Task: estimate the sX-LDA result for a (010)-oriented surface of ordered Mg0.5Zn0.5S (space group Pmc21, orthorhombic) (13.5 Å film).
Answer: calculated band gap 3.4 eV

Task: estimate the r2SCAN meta-GGA result for a (100)-oriented surface of BaPdSr3 (space group I4mm, tetragonal) (6.0 Å film).
Answer: WF 2.4 eV

Task: estimate the PET-OMat-S (machine-learned potential) result for Co2Ir3 (space group R-3m, rhombohedral).
Answer: formation enthalpy 0.0 eV atom⁻¹

Task: estimate the HSE06 hybrid DFT result for a (10-11) film of AgCu2Sn4 (about 7 Å thick (on the ordered crystal's own axes), with In for the outermost Sn) (remark: doubtful).
Answer: N(E) within ~0.2 eV of E_F 0.453 states/eV per atom

Q: What does DFT-LDA give for a (11-20)-oriented surface of ordered BaS0.25Se0.75 (space group R-3m, rhombohedral) (9.2 Å film)?
A: The ionization energy is 3.9 eV.

Q: What does HSE06 hybrid DFT give for NiPt4U (space group F-43m, cubic) (remark: doubtful: it includes the strain energy of another functional's geometry)?
A: The energy of mixing ΔE_mix (reference states: UPt5 and UNi5, both in space group F-43m) is 118.5 meV/atom.

Task: estimate the r2SCAN meta-GGA result for a (100) slab of AsTiZr (about 8 Å thick, with Sc for the outermost Ti) (remark: doubtful).
Answer: WF 3.3 eV

Task: estimate the r2SCAN+SOC result for Zr at the Ta position (Zr_Ta) in ordered Ta0.5Nb0.5W2 (space group P-3m1, trigonal) (1 in 6).
Answer: N(E) within ~0.4 eV of E_F 0.514 states/eV per atom

Task: estimate the HSE06 hybrid DFT result for Cu at the Zn position (Cu_Zn) in stannite Ag2SnTe4Zn (1 in 4).
Answer: calculated largest spacing between adjacent energy levels near the Fermi level 0.318 eV and calculated HOMO-LUMO gap 0.000 eV

Experiment gives BiISe (Pnma) an ionisation energy of 6.3 eV (approximate, BiOI contamination on sample surface).
Task: estimate the r2SCAN+D3(BJ) result for a (010)-oriented surface of BiISe (space group Pnma, orthorhombic) (4.2 Å film).
Answer: ionization energy 6.3 eV

Q: What does r2SCAN+D3(BJ) give for AlAuBr3Cl (space group P1, triclinic)?
A: The cell volume per atom is 31 Å³/atom.

Task: estimate the r2SCAN meta-GGA result for CuHoPb (space group P63mc, hexagonal).
Answer: formation enthalpy -0.6 eV atom⁻¹